compound	system	theory	remark	result
CF₂ adsorbed on a bare amorphous HfO₂ slab	coverage 0.84 per nm², intact	HSE06-D3//r2SCAN+rVV10	not checked against measurements; one small patch, and a learned potential made the glass; at best metastable, as a reacted form is lower in r2SCAN+rVV10	E_slab+ads − E_slab − E_ads,free -2.23 eV
Ta(NtBu)(NEt2)3 adsorbed on bare Pd(111)	coverage 0.61 per nm², intact	rev-vdW-DF2	the same calculation in r2SCAN+rVV10 missed its lab check	E_slab+ads − E_slab − E_ads,free -2.30 eV
Ru(CO)₅* on CO-precovered Ru(0001), 3.8 CO nm⁻²	1.59 nm² cell	r2SCAN+rVV10//rev-vdW-DF2	the same calculation in rev-vdW-DF2 missed its lab check on clean surfaces; a ligand is bound by another atom than usual; it may split as it lands	chemisorption or physisorption energy (negative if bound) -4.94 eV
CHCCCH adsorbed on Ir(100)	-	optB88-vdW//rev-vdW-DF2	the same calculation in rev-vdW-DF2 missed its lab check	chemisorption or physisorption energy (negative if bound) -4.83 eV; formation energy w.r.t. CH₄(g) + H₂(g) 3.88 eV